ordered FeSe0.25Te0.75 [No. 187] was studied in PET-OMat-S (machine-learned potential), where its lowest zone-centre optic mode frequency (negative when imaginary) equals 48.56 cm^-1.
Within SevenNet-0 (machine-learned potential), Sr2CrHfO6 [No. 225] is found to have a lowest zone-centre optic mode frequency (negative when imaginary) of -108.6 cm^-1.
Within PET-MAD-S 1.6+D3(BJ) (machine-learned potential), Al3As2Sb [No. 44] (under uniaxial strain of +1.6% in the [100] direction) is found to have a lowest zone-centre optic mode frequency (negative when imaginary) of 77.64 cm^-1.
HfCl4 [No. 13] (under uniaxial strain of -1% in the [100] direction) was studied in PBE+D3(BJ), where its lowest zone-centre optic mode frequency (negative when imaginary) equals 41.27 cm^-1, its mean high-frequency relative permittivity equals 3.256 and its directionally averaged long-wavelength refractive index equals 1.804.
GeSi7 [Amm2] (at 1.5 GPa) was studied in Tersoff (force field), where its lowest zone-centre optic mode frequency (negative when imaginary) equals 136.3 cm^-1.
C15 ZrV2 [No. 227] ((001) in-plane biaxial strain of +2.4%, no out-of-plane cell relaxation) was studied in DFT (r2SCAN), where its lowest zone-centre optic mode frequency (negative when imaginary) equals -101.5 cm^-1.
Cr2NF2Cl [No. 47] was studied in SevenNet-0 (machine-learned potential), where its lowest zone-centre optic mode frequency (negative when imaginary) equals -148.2 cm^-1.
ZrNbN2 [No. 187] (+1.5% (0001) biaxial strain) was studied in DFT (PBE), where its lowest zone-centre optic mode frequency (negative when imaginary) equals 146.9 cm^-1.
Within GFN1-xTB (tight binding), ordered Ge0.25Si0.75 [No. 156] (under uniaxial strain of -1.6% in the [0001] direction) is found to have a lowest zone-centre optic mode frequency (negative when imaginary) of 72.80 cm^-1.
WC-type MoN was studied in PET-OMAD-S (machine-learned potential), where its lowest zone-centre optic mode frequency (negative when imaginary) equals 483.5 cm^-1.
Within DFT (PBE), GeSi2 [No. 119] is found to have a lowest zone-centre optic mode frequency (negative when imaginary) of 98.28 cm^-1.
Within DFT (PBE), C15 ScAl2 [No. 227] (pressure: 10 GPa) is found to have a lowest zone-centre optic mode frequency (negative when imaginary) of 168.5 cm^-1.
ordered In0.4Al0.6P0.4As0.6 [No. 160] (pressure: 2 GPa) was studied in MACE-MPA-0+D3(BJ) (machine-learned potential), where its lowest zone-centre optic mode frequency (negative when imaginary) equals 39.42 cm^-1.
Within PBE+D3(BJ), tetragonal CuI is found to have a lowest zone-centre optic mode frequency (negative when imaginary) of 33.10 cm^-1.
La2GeSiO7 [No. 8] was studied in DFT (PBEsol), where its lowest zone-centre optic mode frequency (negative when imaginary) equals 58.09 cm^-1, its mean high-frequency relative permittivity equals 3.446 and its directionally averaged long-wavelength refractive index equals 1.856.
La2O2Te [No. 139] (lattice parameters set to Gd2O2Te values) was studied in SevenNet-l3i5+D3(BJ) (machine-learned potential), where its lowest zone-centre optic mode frequency (negative when imaginary) equals 107.0 cm^-1.
Within PET-OMat-S (machine-learned potential), Hf2Nb2VN5 [No. 139] is found to have a lowest zone-centre optic mode frequency (negative when imaginary) of -113.5 cm^-1.
Within DFT (PBE), ordered Ge0.75Si0.25O2 [No. 65] (+1% (100) biaxial strain) is found to have a lowest zone-centre optic mode frequency (negative when imaginary) of 173.7 cm^-1, a mean high-frequency relative permittivity of 4.333 and a directionally averaged long-wavelength refractive index of 2.082.
ordered Mg0.25Zn0.75O [No. 121] (+1.5% (100) biaxial strain) was studied in DFT (PBE), where its lowest zone-centre optic mode frequency (negative when imaginary) equals 134.3 cm^-1.
Ba2SbTaO6 [Fm-3m] was studied in DFT-LDA (remark: doubtful), where its lowest zone-centre optic mode frequency (negative when imaginary) equals -124.0 cm^-1.
Within DFT (PBE), Ga3PBiSb [No. 156] is found to have a lowest zone-centre optic mode frequency (negative when imaginary) of 35.52 cm^-1.
Within PET-OMat-S (machine-learned potential), LiCa4GaAs4 [No. 8] (under uniaxial strain of +1.6% in the [001] direction) is found to have a lowest zone-centre optic mode frequency (negative when imaginary) of 77.51 cm^-1.
An ultrathin sheet of SnSe was studied in DFT (r2SCAN), where its lowest zone-centre optic mode frequency (negative when imaginary) equals 49.83 cm^-1.
MoSi2-type AlAu2 [I4/mmm] was studied in DFT (PBE), where its lowest zone-centre optic mode frequency (negative when imaginary) equals 52.02 cm^-1.